{"compound": "orthorhombic Ag₂AsO₄", "space_group": "Fddd, #70", "method": "DFT-r2SCAN", "plasma frequency ωp [eV]": 1.22, "root-mean-square Fermi velocity [×10⁵ m/s]": 1.67, "ρ·λ [×10⁻¹⁶ Ω m²]": 60.9, "lowest plasma frequency ωp [eV]": 0.62, "maximum plasma energy ħω_p [eV]": 1.61, "best-axis ρλ [×10⁻¹⁶ Ω m²]": 38.5}
{"compound": "Sr6Sn2ON", "space_group": "Fm-3m", "method": "r²SCAN+rVV10", "plasma frequency ωp [eV]": 2.50, "root-mean-square Fermi velocity [×10⁵ m/s]": 3.58, "ρ·λ [×10⁻¹⁶ Ω m²]": 33.0}
{"compound": "Ba3Pd2Ag2Zn4", "space_group": "P-3m1", "method": "DFT-r2SCAN", "plasma frequency ωp [eV]": 3.81, "root-mean-square Fermi velocity [×10⁵ m/s]": 6.31, "ρ·λ [×10⁻¹⁶ Ω m²]": 23.1, "lowest plasma frequency ωp [eV]": 2.80, "maximum plasma energy ħω_p [eV]": 4.23, "best-axis ρλ [×10⁻¹⁶ Ω m²]": 18.7}
{"compound": "orthorhombic La₄Ni₃O₁₀", "space_group": "Cmce, #64", "method": "r²SCAN+U", "plasma frequency ωp [eV]": 2.07, "root-mean-square Fermi velocity [×10⁵ m/s]": 4.08, "ρ·λ [×10⁻¹⁶ Ω m²]": 59.1, "lowest plasma frequency ωp [eV]": 0.18, "maximum plasma energy ħω_p [eV]": 2.76, "best-axis ρλ [×10⁻¹⁶ Ω m²]": 35.3}
{"compound": "Dy5Tl3", "space_group": "I4/mcm", "method": "DFT-r2SCAN", "plasma frequency ωp [eV]": 1.27, "root-mean-square Fermi velocity [×10⁵ m/s]": 1.93, "ρ·λ [×10⁻¹⁶ Ω m²]": 65.5, "lowest plasma frequency ωp [eV]": 1.19, "maximum plasma energy ħω_p [eV]": 1.42, "best-axis ρλ [×10⁻¹⁶ Ω m²]": 53.3}
{"compound": "tetragonal RuIr₆Cu", "space_group": "P4/mmm, #123", "method": "DFT-r2SCAN", "plasma frequency ωp [eV]": 5.66, "root-mean-square Fermi velocity [×10⁵ m/s]": 3.88, "ρ·λ [×10⁻¹⁶ Ω m²]": 6.92, "lowest plasma frequency ωp [eV]": 4.71, "maximum plasma energy ħω_p [eV]": 6.07, "best-axis ρλ [×10⁻¹⁶ Ω m²]": 6.06}
{"compound": "orthorhombic Pt₃Sb", "space_group": "Cmmm, #65", "method": "DFT-r2SCAN", "plasma frequency ωp [eV]": 4.09, "root-mean-square Fermi velocity [×10⁵ m/s]": 4.25, "ρ·λ [×10⁻¹⁶ Ω m²]": 13.7, "lowest plasma frequency ωp [eV]": 3.96, "maximum plasma energy ħω_p [eV]": 4.17, "best-axis ρλ [×10⁻¹⁶ Ω m²]": 12.4}
{"compound": "cubic EuPo", "space_group": "Fm-3m, #225", "method": "r²SCAN+rVV10", "plasma frequency ωp [eV]": 0.82, "root-mean-square Fermi velocity [×10⁵ m/s]": 2.82, "ρ·λ [×10⁻¹⁶ Ω m²]": 237, "transport spin polarisation [%]": 100}
{"compound": "hexagonal Y₆FeSn₂", "space_group": "P-62m, #189", "method": "DFT-r2SCAN", "plasma frequency ωp [eV]": 1.32, "root-mean-square Fermi velocity [×10⁵ m/s]": 2.49, "ρ·λ [×10⁻¹⁶ Ω m²]": 74.4, "lowest plasma frequency ωp [eV]": 1.04, "maximum plasma energy ħω_p [eV]": 1.75, "best-axis ρλ [×10⁻¹⁶ Ω m²]": 43.9}
{"compound": "trigonal LaScPd₂Ge₂", "space_group": "P-3m1, #164", "method": "DFT-r2SCAN", "plasma frequency ωp [eV]": 4.12, "root-mean-square Fermi velocity [×10⁵ m/s]": 6.05, "ρ·λ [×10⁻¹⁶ Ω m²]": 18.0, "lowest plasma frequency ωp [eV]": 3.86, "maximum plasma energy ħω_p [eV]": 4.24, "best-axis ρλ [×10⁻¹⁶ Ω m²]": 17.5}
{"compound": "hexagonal Hf₃Zr₃FeSn₂", "space_group": "P-62m, #189", "method": "DFT-r2SCAN", "plasma frequency ωp [eV]": 3.08, "root-mean-square Fermi velocity [×10⁵ m/s]": 3.23, "ρ·λ [×10⁻¹⁶ Ω m²]": 17.7, "lowest plasma frequency ωp [eV]": 1.57, "maximum plasma energy ħω_p [eV]": 4.85, "best-axis ρλ [×10⁻¹⁶ Ω m²]": 7.44}
{"compound": "monoclinic Pt₃Cu₅", "space_group": "C2/m, #12", "method": "DFT-r2SCAN", "plasma frequency ωp [eV]": 5.77, "root-mean-square Fermi velocity [×10⁵ m/s]": 6.00, "ρ·λ [×10⁻¹⁶ Ω m²]": 9.87, "lowest plasma frequency ωp [eV]": 5.72, "maximum plasma energy ħω_p [eV]": 5.80, "best-axis ρλ [×10⁻¹⁶ Ω m²]": 9.17}